Simulation summary

## CdNi(CN)₂ (space group No. 157)
r2SCAN+rVV10 results
decomposition energy (negative if stable): 400 meV atom⁻¹

## CrVTeBr₃ (space group No. 6)
r2SCAN+U+rVV10 results
decomposition energy (negative if stable): 56 meV atom⁻¹

## MnCr2O6 (space group P-1)
r2SCAN+U results
decomposition energy (negative if stable): 35 meV atom⁻¹

## AgCd₂GaTe₄ (space group No. 121)
HSE06 hybrid DFT results
decomposition energy (negative if stable): 5 meV atom⁻¹

## Tl₃InS₄ (space group No. 164)
r2SCAN+rVV10 results
decomposition energy (negative if stable): 6 meV atom⁻¹

## PN2H (space group P1)
r2SCAN meta-GGA results
decomposition energy (negative if stable): 76 meV atom⁻¹